{"compound": "Co₄Ni", "space_group": "Immm, orthorhombic", "system": "(100) in-plane biaxial strain of -1.2%", "method": "r2SCAN", "density of states within about 0.2 eV of the Fermi level [states/eV per atom]": 0.865, "spin polarisation near the Fermi level [%]": -68.88, "largest spin moment on one atom [μB]": 1.957, "energy relative to the unstrained cell [meV/atom]": 4.386, "mean in-plane stress, positive in tension [GPa]": -5.428}
{"compound": "Au₂ZnAsS₄", "space_group": "I4̄2m, tetragonal", "method": "r2SCAN", "density of states within about 0.2 eV of the Fermi level [states/eV per atom]": 0.362}
{"compound": "Lu₂Ni₂Ga", "space_group": "Immm, orthorhombic", "method": "HISS", "density of states within about 0.2 eV of the Fermi level [states/eV per atom]": 0.355}
{"compound": "Sc₃NiCu₂", "space_group": "Cmmm, orthorhombic", "method": "PBEsol", "density of states within about 0.2 eV of the Fermi level [states/eV per atom]": 0.691, "shear modulus (Hill average) [GPa]": 46.54, "Young's modulus (Hill average) [GPa]": 121.7, "Poisson's ratio (Hill average)": 0.307, "longitudinal speed of sound in a polycrystal [km/s]": 5.502, "transverse speed of sound in a polycrystal [km/s]": 2.904}
{"compound": "MgCaRh₂Ge₂", "space_group": "P4mm, tetragonal", "method": "r2SCAN", "density of states within about 0.2 eV of the Fermi level [states/eV per atom]": 0.443, "Drude plasma energy (mean over directions) [eV]": 3.744, "Drude plasma energy (in the basal plane) [eV]": 3.803, "Drude plasma energy (along c) [eV]": 3.625, "resistivity times mean free path, ρλ (mean over directions) [10⁻¹⁶ Ω m²]": 18.19, "resistivity times mean free path, ρλ (in the basal plane) [10⁻¹⁶ Ω m²]": 17.28}
{"compound": "MoNiSi₂", "space_group": "Cm, monoclinic", "method": "r2SCAN", "density of states within about 0.2 eV of the Fermi level [states/eV per atom]": 0.489, "mean Fermi velocity [10⁵ m/s]": 2.970, "Drude plasma energy (mean over directions) [eV]": 3.178, "resistivity times mean free path, ρλ (mean over directions) [10⁻¹⁶ Ω m²]": 17.54}
{"compound": "W₄TiC₅", "space_group": "Amm2, orthorhombic", "method": "PBEsol", "density of states within about 0.2 eV of the Fermi level [states/eV per atom]": 0.546, "shear modulus (Hill average) [GPa]": 228.3, "Young's modulus (Hill average) [GPa]": 565.3, "Poisson's ratio (Hill average)": 0.238, "longitudinal speed of sound in a polycrystal [km/s]": 6.993, "transverse speed of sound in a polycrystal [km/s]": 4.100}
{"compound": "PtPdGe₄", "space_group": "P4/mmm, tetragonal", "method": "r2SCAN", "density of states within about 0.2 eV of the Fermi level [states/eV per atom]": 0.356}
{"compound": "WMo₂", "space_group": "Fmmm, orthorhombic", "system": "in the NbMo₂ lattice", "method": "PBEsol", "density of states within about 0.2 eV of the Fermi level [states/eV per atom]": 0.597, "mean Fermi velocity [10⁵ m/s]": 7.051}
{"compound": "ZrVNb2N4", "space_group": "P3m1", "method": "TPSS", "density of states within about 0.2 eV of the Fermi level [states/eV per atom]": 0.270}
{"compound": "MgCdHgMnO₄", "space_group": "Cm, monoclinic", "system": "in the MgCdHgZnO₄ lattice", "method": "PBEsol", "density of states within about 0.2 eV of the Fermi level [states/eV per atom]": 0.290, "spin polarisation near the Fermi level [%]": 57.85, "largest spin moment on one atom [μB]": 3.459}
{"compound": "La₂InCu", "space_group": "Fm3̄m, cubic", "system": "in the La₂AgCu lattice", "method": "BEEF-vdW", "density of states within about 0.2 eV of the Fermi level [states/eV per atom]": 1.116, "mean Fermi velocity [10⁵ m/s]": 2.640}
{"compound": "HfTiMo2Si4", "space_group": "Pm", "method": "HSE06", "density of states within about 0.2 eV of the Fermi level [states/eV per atom]": 0.220}
{"compound": "CrB-type YGe", "space_group": "Cmcm", "system": "+0.8% biaxial strain in the (001) plane", "method": "HSE06", "density of states within about 0.2 eV of the Fermi level [states/eV per atom]": 0.387, "mean Fermi velocity [10⁵ m/s]": 5.787, "energy relative to the unstrained cell [meV/atom]": 1.791, "mean in-plane stress, positive in tension [GPa]": 1.476}
{"compound": "VCrIr3Mn3", "space_group": "P-6m2", "system": "+2% uniaxial strain along [11-20]", "method": "r2SCAN-L", "density of states within about 0.2 eV of the Fermi level [states/eV per atom]": 1.418, "energy relative to the unstrained cell [meV/atom]": 5.397, "uniaxial stress, positive in tension [GPa]": 6.551}
{"compound": "Mn2InP2", "space_group": "Cmmm", "system": "on the lattice of Mn2InB2", "method": "PBEsol", "density of states within about 0.2 eV of the Fermi level [states/eV per atom]": 0.530}